According to DFT-PBEsol, AgScSe2(001) surface [P2_12_12_1] (film 13.1 angstroms in thickness) has a CBM depth below vacuum of 5.14 eV.
At the DFT-r2SCAN level, ordered Ge0.5Si0.5C(100) surface [Ama2] (film 5.3 angstroms in thickness) shows a CBM depth below vacuum of 4.66 eV.
According to DFT-r2SCAN, ordered Mg0.5Cd0.25Hg0.25Te(11-20) surface [P3m1] (film 9.2 angstroms in thickness) has a CBM depth below vacuum of 3.70 eV.
According to HISS+SOC, a 2D sheet of BiSF [Pnma] (3-layer) has a CBM depth below vacuum of 4.44 eV.
At the DFT-HSE06 level, the (110) surface of Sr2Sc2O5 [C2/m] (7.7 Å film) shows a CBM depth below vacuum of 0.83 eV.
According to DFT-HSE06, ZrS2(100) surface [P2_1/m] (film 9.6 angstroms in thickness) has a CBM depth below vacuum of 4.63 eV.
According to DFT (LDA), BeCN2(100) surface [I-4m2] (film 8.9 angstroms in thickness) has a CBM depth below vacuum of 2.26 eV.
At the vdW-DF2 level, BiBa2KO5(010) surface [Immm] (film 12.9 angstroms in thickness) shows a CBM depth below vacuum of 3.68 eV.